DFT results

According to PBE, Ga4AlAs2Sb3 (space group R3m) has an a-axis lattice constant of 4.275 angstrom and a lattice constant c of 52.26 angstrom.
At the revPBE+D3(BJ)+SOC level, a nanosheet of Ga2SSe (space group No. 160) (3 layers) (remark: doubtful) shows an electron affinity (EA) of 3.56 eV.
At the HSE06@PBE level, a nanosheet of In2SSe (space group No. 164) (4 layers) shows a computed bandgap of 1.48 eV.
According to PBE+D3(BJ), MgSn5O6 (space group Cm) has a heat of formation of -1.49 eV atom⁻¹.